DFT results

bare Ru(0001), reaction HfCl4 → HfCl3* + Cl* at a full inhibitor layer of pyridine (bound by pyridine → pyridine*; 2.5 per nm²), less one molecule per cell,, 1.57 nm² cell by optB88-vdW//r²SCAN+rVV10 (remark: not checked against measurements; the inhibitors move aside, over an unknown barrier) => reaction energy with the products still adsorbed, referenced to the separated reactants -2.71 eV
Mo(110) + 5.4 Cl nm⁻² (terrace), etch step *MoO2Cl + *Cl → MoO2Cl2(g) (the Mo is an adatom, and takes Cl from the terrace), 1.12 nm^2 surface supercell by RPBE//r²SCAN+rVV10 (remark: not checked against measurements; the initial surface has a lower form) => overall reaction energy to the desorbed products 1.99 eV, reaction energy to the adsorbed products, before desorption -0.27 eV
α-cristobalite SiO2(101) with 4.9 single silanols per nm², reaction O-SiMe2(NMe2)* → O-SiHMe2* + MeN=CH2 (β-hydride elimination; following O-H* + SiMe2(NMe2)2 → O-SiMe2(NMe2)* + HNMe2; the grafted Si is bonded to one O of the surface), 1.63 nm² cell by ωB97M-V//r²SCAN+rVV10 with a CCSD(T) cluster correction (remark: not checked against measurements) => reaction energy ΔEr to the isolated products 2.29 eV, reaction energy to the adsorbed products, before desorption 2.03 eV, energy needed to release the adsorbed product into the gas phase 0.27 eV